Computed values

[scalar-relativistic r2SCAN] isolated neutral I–Hg atom pair, lowest electronic state found, spin-unrestricted: expectation value of S² (0.9 Å apart) = 1.28, expectation value of S² (1 Å apart) = 0.76, expectation value of S² (1.1 Å apart) = 0.75, expectation value of S² (1.2 Å apart) = 0.75, expectation value of S² (1.3 Å apart) = 0.75, expectation value of S² (1.4 Å apart) = 0.75
[PBE0-D3(BJ)/SMD//B3LYP-D4 with no outer waters] the aqueous conversion of [Mn(C3H4N2)(OH)(H2O)4]⁺ (distorted octahedral, sextet, ligand bound by 1 ring N, protonated at ring N) to [Mn(C3H3N2)(H2O)5]⁺ (octahedral, sextet, ligand bound by 1 ring N), balanced by liquid water; ligand, in any protonation state: imidazole (remark: not checked against measurements): standard Gibbs energy change at 25 °C = -0.5 kJ/mol
[r²SCAN] ceria (CeO2), Y_Ce: unpaired electrons (charge +2) = 1, unpaired electrons (charge +1) = 0.0, unpaired electrons (charge -1) = 0.0, local moment on the Y atom (charge +2, in its PAW sphere) = -0.01 μB
[r2SCAN+rVV10] 180° wall between polar domains on the (21-30) plane of wurtzite BN, an IDB* with a kink every 2½ cells, whose step moves those kinks, at +2% biaxial strain across the polar axis: mean bond length of B (inside a domain) = 1.583 Å, mean bond length of B (at the wall) = 1.577 Å, mean bond length of B (at the moving wall's transition state) = 1.573 Å
[scalar-relativistic r2SCAN] isolated neutral Kr–Hg atom pair, lowest electronic state found, spin-unrestricted: expectation value of S² (0.8 Å apart) = 0.00, expectation value of S² (0.9 Å apart) = 0.00, expectation value of S² (1 Å apart) = 0.00, expectation value of S² (1.1 Å apart) = 0.00, expectation value of S² (1.2 Å apart) = 0.00, expectation value of S² (1.3 Å apart) = 0.00
[r²SCAN] beta-gallium oxide, F_O, charge +1, on the O site with 3 Ga at 1.84 to 1.94 Å: Bader charge of O (one atom 3.1 Å from the defect's centre) = -1.30 e
[HSE] vacancy of Te beside a vacancy of Te across the layer in free-standing monolayer 2H-MoTe2 (remark: such sites, shapes and spins missed their lab check): net spin moment (charge 0) = 0.0 μB, net spin moment (charge -1) = 1 μB, net spin moment (charge -2) = 0.0 μB
[r2SCAN ΔSCF on HSE06 geometries] SiO2 film on the Si(110) substrate, Si atom (bonded to 4 O at 1.59 to 1.63 Å; 3.4 Å from the defect's centre; 2.5 Å into the amorphous SiO2 from the interface) at interstitial H (charge -1; 0.1 Å into the Si from the interface) in a stack (remark: atoms' shifts narrowly missed their lab check; one small model of the interface; the frozen core made Si's shifts 12% too large in test molecules; includes this model's interface dipole): core-level Si 2p binding-energy shift (relative to the mean line inside the Si without the defect) = 2.81 eV
[DFT-LDA] Hf0.5Zr0.5O2 (polar orthorhombic Pca2₁) doped with Dy on 12.5% of the cation sublattice and charge-balanced by vacancies on 3.12% of O sites, stress-free, one quasi-random Hf14Zr14Dy4O62 cell, single domain, axis 1 the long one and 3 along the polarization as counted from fluorite (remark: not checked against measurements; functionals disagree widely): piezoelectric constant d33 = -2.0 pm/V, piezoelectric constant d33,f of a clamped film (along c) = -2.01 pm/V
[r2SCAN with HSE06 band edges + a polaron self-interaction correction] ZrO2 (space group Pca21), interstitial Mg (remark: the carriers may be the host's own; a lower state may be missing; a charge may not be stable; the host's gap may be too narrow; the carriers probably lie mostly on the host's atoms): transition level above valence band (+2/+1) = 4.56 eV, transition level below conduction band (+2/+1) = 0.94 eV, transition level above valence band (+1/0) = 4.72 eV, transition level below conduction band (+1/0) = 0.78 eV
[a collision-limit estimate on ωB97M-V//PBE0-D3(BJ)] gas-phase reaction NFCl2 → NFCl + Cl (remark: not checked against measurements): log10 of an upper bound on the high-pressure rate constant in s⁻¹ (200 °C) = 0.4, log10 of an upper bound on the high-pressure rate constant in s⁻¹ (300 °C) = 3.3, log10 of an upper bound on the high-pressure rate constant in s⁻¹ (400 °C) = 5.3
[ωB97M-V//ωB97X-D3(BJ)] dissociation of IrI(CO)3⁺ into IrI(CO)2⁺ and CO in the gas phase (remark: not checked against measurements): dissociation energy at 0 K = 1.90 eV
[ωB97M(2)//PBE0-D3(BJ)] the gas-phase reaction [Sc(nPr)3]2 → 2 Sc(nPr)3 (remark: not checked against measurements): dissociation enthalpy at 298 K = 195.1 kJ/mol
[rev-vdW-DF2] the reaction CH3CC* + O* → CH2CC* + OH* on Co(0001): C-H distance in the transition state (breaking bond) = 1.48 Å, H-O distance in the transition state (forming bond) = 1.17 Å, magnitude of the transition state's imaginary frequency (rigid slab) = 1305 cm-1, net Bader charge on the adsorbate in the transition state = -1.40 e, zero-point correction to the forward barrier = -0.16 eV
[r²SCAN] amorphous indium gallium zinc oxide (In:Ga:Zn = 5:1:3 in atomic ratio) with interstitial oxygen, at a site where it rests at charge 0 as a peroxide ion, with O bonded to Zn at 1.97 Å, In at 2.35 Å, and O bonded to In at 2.11 Å, In at 2.16 Å (remark: a learned potential made the glass; not checked against measurements, and a related check on crystals missed; one site in one model): transition level above valence band (0/-2) = 0.46 eV
[r²SCAN] O at the (10-13)[1-210] symmetric tilt grain boundary in hcp Ru, one solute atom per 0.67 nm² (remark: not checked against measurements; the host has moments that may be an artifact): free-surface segregation energy from an interstitial site in bulk Ru (negative if bound) (solute at its most stable site on either fracture surface) = -4.33 eV